formula, symmetry, system, theory, remark, principal ¹³⁹La hyperfine value (smallest in size) [MHz], principal ¹³⁹La hyperfine value (middle in size) [MHz], principal ¹³⁹La hyperfine value (largest in size) [MHz]
hexagonal La2O3, P-3m1, "silicon replacing lanthanum adjacent to strontium replacing lanthanum, charge +1, spin 1/2, about C1 symmetry, nucleus: La with 7 O at 2.34 to 2.77 Å, 2.77 Å from the atom with the most spin", hybrid DFT (HSE06), "a lower, rearranged state exists; the isotropic part lacks core polarization", -11.6, -12.8, -15.0